* ordered VS<sub>0.5</sub>Se<sub>1.5</sub>, sheet: r2SCAN net moment 0.33 μB/atom
* Ir1 O4 Sn1 in Cmmm, orthorhombic, biaxial ε<sub>∥</sub> = +2%, (100) plane: MACE-MPA-0 (machine-learned potential) volume 12.3 Å³/atom
* Al2 B3 N3 P2 in Cm, monoclinic, at a pressure of 5 GPa: HSE06@PBE calculated smallest direct gap 2.349 eV
* Ge5 Sn1 in C2/m, monoclinic: PBE volume 25.8 Å³/atom
* As2 B3 N6 Sc1 in P3m1, trigonal, same cell size and shape as As<sub>2</sub>AlB<sub>3</sub>N<sub>6</sub>: GFN1-xTB (tight binding) density of states within about 0.4 eV of the Fermi level 0.409 states/eV per atom
* S1 Se1 Ti1, sheet, same cell size and shape as MoSSe: PBEsol density of states within about 0.2 eV of the Fermi level 0.448 states/eV per atom
* IrCo2Ni in P4/mmm: MACE-MPA-0 (machine-learned potential) bulk modulus 230 GPa
* As1 Fe1 Mn1 in P-62m, hexagonal: LAK density of states within about 0.2 eV of the Fermi level 0.410 states/eV per atom, spin polarisation near the Fermi level 24.56 %, largest spin moment on one atom 3.447 μB; vs experiment: As1 Fe1 Mn1 (Cu2Sb type, P4/nmm): ordered moment 3.6 μB (for Mn, M(II) site, mainly Mn)
* Al1 As2 Ga2 Sb1 in Imm2, orthorhombic: PET-OMat-S (machine-learned potential) volume 25.8 Å³/atom
* Ba2MgOsO6 in Fm-3m, at 3 GPa: PBEsol net moment 0.17 μB/atom
* Bi2 In1 O6 Sc1 in R3, rhombohedral, applied [0001]–[11-20] shear of +4.5%: PBE energy relative to the unstrained cell 3.385 meV/atom, shear stress 1.643 GPa
* ordered Sn<sub>0.25</sub>Ge<sub>0.5</sub>Si<sub>0.25</sub>O<sub>2</sub> in Cmm2, orthorhombic: r2SCAN volume 9.6 Å³/atom
* ordered In<sub>0.75</sub>Ga<sub>0.25</sub>P in P-43m, cubic: PBE volume 24.9 Å³/atom
* Nb2 Se5 in Pbam, orthorhombic: MACE-MPA-0 (machine-learned potential) volume 29.8 Å³/atom
* Li3PS2Se2 in P21: LDA volume 19.8 Å³/atom
* Al2 Co1 Cu1 in P4/mmm, tetragonal, same cell size and shape as Ti<sub>2</sub>CoCu: PBEsol net moment 0.12 μB/atom